## Ti$_3$Al$_7$ (space group C2/m, #12), (510)-oriented surface
r²SCAN results
remark: on (510), next to Ti
energy barrier for H$_2$ dissociation from the molecularly adsorbed state (r²SCAN): 0.09 eV

## CaMg$_2$Sb$_2$ (space group P$\bar{3}$m1, #164), (10$\bar{1}$1)-oriented surface
r²SCAN results
remark: on (10−11), next to Mg and Sb
energy barrier for H$_2$ dissociation from the molecularly adsorbed state (r²SCAN): 1.29 eV
H$_2$ dissociation barrier starting from the gas-phase molecule at the r2SCAN level: 1.195 eV
DFT-r2SCAN energy of side-by-side H$_2$ dissociation products: 1.19 eV
transition-state energy E$_{TS}$ for dissociative adsorption of H$_2$ (r²SCAN): 1.20 eV

## Hf3AlN (space group Cmcm), (130) surface
r²SCAN results
remark: on (130), next to Hf
energy barrier for H$_2$ dissociation from the molecularly adsorbed state (r²SCAN): 0.06 eV
transition-state energy E$_{TS}$ for dissociative adsorption of H$_2$ (r²SCAN): -0.48 eV

## Ti$_4$SiN$_3$ (space group P6$_3$/mmc, #194), (10$\bar{1}$0)-oriented surface
r²SCAN results
remark: on (10−10), next to Ti
energy barrier for H$_2$ dissociation from the molecularly adsorbed state (r²SCAN): 0.60 eV
H$_2$ dissociation barrier starting from the gas-phase molecule at the r2SCAN level: 0.27 eV
transition-state energy E$_{TS}$ for dissociative adsorption of H$_2$ (r²SCAN): 0.27 eV